First-principles data

Compound & Symmetry & Case & Theory & Result & measured \\
\hline
Sc2ZrN3 & Immm & -1.5% uniaxial strain along [010], other dimensions held & PBEsol & DOS within ~0.2 eV of E$_F$ 0.182 states/eV per atom; elastic strain energy 4.202 meV per atom; stress along the uniaxial loading direction (positive for tension) -8.186 GPa & - \\
In$_2$ZnTi & P4/mmm & - & PET-OMAD-S (machine-learned potential) & C$_{44}$ 45.31 GPa; ν (Hill average) 0.296; longitudinal sound velocity v$_l$ (polycrystalline) 4.313 km/s; transverse elastic wave velocity in the polycrystal 2.321 km/s; θ$_D$ from the mean sound velocity 293.4 K & - \\
ferroelectric LiNbO3 & R3c & +1% biaxial strain in the (0001) plane & LC-ωPBE & calculated direct band gap 10.55 eV & unstrained LiNbO3 (R3c): smallest direct gap 3.9 eV (single crystal, 298 K, direct transition) \\
ordered MgSe$_{0.5}$Te$_{0.5}$ & I$\bar{4}$2d & at 3 GPa & DD-RSH-CAM & calculated direct band gap 3.942 eV & - \\